Simulation summary

r²SCAN+rVV10 predicts that the reaction Ga-O + HCl → Ga-Cl + H-O of one molecule with one Ga-O bond in amorphous InGaZnO4 (mean over 3 typical bonds) (remark: this method missed its lab check on reaction energies; a learned potential made the glass; the search is unsure in glasses with a metal; many such bonds gave no path; at some sites the attacked bond doesn't fully break; at some sites it includes a lasting rearrangement of the glass) has a reaction energy ΔE referenced to the isolated molecule and the bare glass, negative if favorable of 1.14 eV. RPBE//r²SCAN+rVV10 gives the etch step (*Si)2SiBr2 + HBr(g) → (*Si)SiBr3 + *SiH (HBr breaking the Si-Si back bond; once the site has reacted with 1 Br2) on Si(100)-(2×1) surface with every surface dimer terminated by one Br per atom (1.18 nm² cell) (remark: not checked against measurements; includes the strain of a crowded layer; one ligand starts as a bridge to another atom; other bonds change too) a reaction energy with the separated reactants as the zero of energy of 1.23 eV and a reaction energy from the separated reactants to the product, at the best site found of 0.53 eV. r²SCAN+rVV10 gives the ligand transfer O* + Hhfac → O-H* + hfac*, which hands hfac to a top Y atom (originally bonded to 5 O) on clean bixbyite Y2O3(111) (1.94 nm² cell) (remark: not checked against measurements) a reaction energy with the separated reactants as the zero of energy of -3.41 eV and an E_product − E_reactants, with the surface in its lowest-energy form found of -3.72 eV. r²SCAN+rVV10//rev-vdW-DF2 gives the reaction CH2CH* + O* → CH2C* + OH* on Ir(100) (remark: not checked against measurements) a Δ_rE for separately adsorbed species of -0.30 eV. r²SCAN+rVV10 predicts that the reaction TiCl3* → TiCl2* + Cl* (further dissociation; following TiCl4 → TiCl3* + Cl*; the grafted Ti is bonded to four Ta of the surface) on clean (110) surface of Ta (1.23 nm² cell) (remark: not checked against measurements) has an energy of reaction of -0.12 eV and a ΔE to the best-site product found of -0.23 eV. RPBE//rev-vdW-DF2 gives the reaction Ti(CH3)Cl3* + Si* → Ti(CH3)Cl2* + SiCl* on Si/Ti-terminated Ti5Si3(0001) (remark: this method puts whole depositions too far uphill; the program warned about an electronic state) a Δ_rE for separately adsorbed species of -0.36 eV. r²SCAN+rVV10//rev-vdW-DF2 gives RhH(CO)4* dissociation to Rh(CO)4* + H* on CO/Rh(111) with 6.0 CO species/nm² (1.01 nm² cell) (remark: this method puts whole depositions too far uphill; a ligand is bound by another atom than usual; an adsorbed state may be short-lived; it may split as it lands; the layer rearranges into a higher form than its reference, and a lower one may exist; the slab's lower magnetic state isn't used) a Δ_rE for separately adsorbed species of -0.82 eV. ωB97M-V//r²SCAN+rVV10 predicts that the ligand transfer F* + TiCl4 → Cl* + TiFCl3, which hands Cl to a top La atom (originally bonded to 9 F; already with 2 Cl in place of as many F) on LaF3(0001) slab (1.33 nm² cell) (remark: not checked against measurements; other bonds change too) has an energy of the separated products relative to the separated reactants of -0.35 eV, a ΔE_rxn (separated reactants → adsorbed products, before desorption) of -1.75 eV and a desorption energy of the gaseous reaction product of 1.40 eV. RPBE//rev-vdW-DF2 gives the loss of one H atom from adsorbed AlHCl2 to the Co(0001) surface, leaving AlCl2* and H* (remark: this method puts whole depositions too far uphill; a bond is so stretched that an adsorbate may be little more than its pieces) a Δ_rE for separately adsorbed species of -0.91 eV. rev-vdW-DF2 predicts that the reaction CHOH* → COH* + H* on Al-terminated D023-ZrAl3(110) (remark: not checked against measurements) has a Δ_rE for separately adsorbed species of 0.43 eV. RPBE//rev-vdW-DF2 predicts that the loss of one F atom from adsorbed ZnF2 to the Pt(111) surface, leaving ZnF* and F* (remark: this method puts whole depositions too far uphill) has a Δ_rE for separately adsorbed species of 0.13 eV. RPBE//rev-vdW-DF2 predicts that the reaction SiF4* → SiF3* + F* on Ru/Si-terminated CsCl-type RuSi(110) precovered with 14.4 Si per nm² (0.97 nm² cell) (remark: not checked against measurements; the surface itself rearranges) has a Δ_rE for separately adsorbed species of -0.20 eV. r²SCAN+rVV10//rev-vdW-DF2 predicts that the reaction SiH3CH3* → CH3* + SiH3* on Si-terminated CoSi2(111) precovered with 0.7 iPr-dad per nm² (1.49 nm² cell, iPr-dad: 1,4-diisopropyl-1,4-diazabutadiene) (remark: not checked against measurements) has a Δ_rE for separately adsorbed species of -1.00 eV. r²SCAN+rVV10//rev-vdW-DF2 gives the reaction SiH2Cl2* → SiH2Cl* + Cl* on Ni-terminated δ-Ni2Si(100) (axes b < a < c) precovered with 5.7 CO per nm² (1.05 nm² cell) (remark: not checked against measurements; the layer rearranges into a higher form than its reference, and a lower one may exist; an adsorbed state may be short-lived) a Δ_rE for separately adsorbed species of -0.08 eV. RPBE//rev-vdW-DF2 gives the dissociation of adsorbed SiHCH3 to adsorbed CH3 and SiH on Si-terminated HfSi(210) (lattice constants b < c < a) (remark: not checked against measurements) a Δ_rE for separately adsorbed species of 1.13 eV. rev-vdW-DF2//r²SCAN+rVV10 gives the etch step (*NH)2(*O)Si(OH) + HF(g) → (*NH)2SiF(OH) + *OH (HF breaking the Si-O back bond) on non-crystalline Si2N2O with functional groups at areal densities of 1.7 nm⁻² (NH2), 3.4 nm⁻² (OH) and 3.4 nm⁻² (NH) (at the Si that starts bonded to O at 1.62, O at 1.66, N at 1.70 and N at 1.73 Å, whose 1.66 Å bond breaks, 1.18 nm² cell) (remark: not checked against measurements; its edge-sharing tetrahedra may be unusually reactive; one patch of a glass that a learned potential made; one site of one small amorphous model; the product has a lower form; the surface is metastable, as it has a lower form) a product energy minus the sum of the isolated reactant energies of -0.45 eV.